formula  system  method  result
gaseous Mg(OH)2⁺  doublet, cation of: dihydroxomagnesium  ωB97X-D3(BJ)  center-to-ligand Mg-O separation 1.835 Å; ∠O–Mg–O 79 deg
gaseous MgO  name: magnesium monoxide  ωB97X-D3(BJ)  distance between the magnesium and oxygen atoms 1.879 Å
gaseous Mg(thd)  name: (2,2,6,6-tetramethyl-3,5-heptanedionato)magnesium  ωB97X-D3(BJ)  center-to-ligand Mg-O separation 1.955 Å; ∠O–Mg–O 90 deg